Computed values

When Sr2Mn2OTe2F2 in I4/mmm (-1% uniaxial strain along [110]) is calculated with PBEsol (remark: without LO-TO splitting), the top zone-centre optical mode is 351 cm⁻¹.

When IrNiCu in I4mm (at 10 GPa) is calculated with HSE06, the volume per atom is 11.8 Å³ per atom.